Simulation summary

amorphous SiO2 with an orthorhombic Hf0.5Zr0.5O2(100) overlayer, Hf atom (bonded to 5 O at 1.97 to 2.09 Å; 3.8 Å from the defect's centre; 1.5 Å into the orthorhombic Hf0.5Zr0.5O2 from the interface) at an O vacancy with added N (charge +5; 1.0 Å into the amorphous SiO2 from the interface) in a stack | PBEsol ΔSCF on HSE06 geometries (remark: atoms' shifts narrowly missed their lab check; one small model of the interface; the alloy is an ordered stand-in; includes a wider rearrangement of the stack; atoms move off their sites; the passivant doesn't stay bonded at the defect; the frozen core made Hf's shifts 21% too large in test molecules) | Hf 4f core-level shift relative to the same atom in the defect-free structure: 0.99 eV | Hf 4f chemical shift due to initial-state effects, relative to the same atom in the defect-free system: 1.03 eV | final-state term of ΔEB(Hf 4f) relative to the same atom in the defect-free model: -0.04 eV
amorphous HfO2 sandwiched between TiN(001) electrodes, Hf atom (bonded to 2 N at 2.01 to 2.15 Å and 4 O at 2.08 to 2.25 Å; bonded to the added N; 2.2 Å into the amorphous HfO2 from the electrode's outer plane) at N on O's site (2.4 Å into the amorphous HfO2 from the electrode's outer plane) in a stack | r2SCAN ΔSCF (remark: atoms' shifts narrowly missed their lab check; one small model of the interface; the stack has a lower, rebuilt form; includes a wider rearrangement of the stack; without the defect, a final state screened by an electron from the metal, up to 1 eV under the poorly screened one; a final state screened by an electron from the metal, up to 1 eV under the poorly screened one; the frozen core made Hf's shifts 21% too large in test molecules) | Hf 4f core-level shift relative to the same atom in the defect-free structure: -1.66 eV